{"formula": "Pt2IrNi9", "sg": "No. 12", "xc": "r2SCAN", "net magnetic moment μ [μ_B/atom]": 0.74}